Simulation summary

Sr4Ni3AuIn4 [Pm] by DFT-r2SCAN → mean distance between the gold site and the 9 closest atoms 3.096 Å
monoclinic SrAu2Se2 [C2/c] by DFT-PBEsol → mean distance between the gold site and the 9 closest atoms 3.121 Å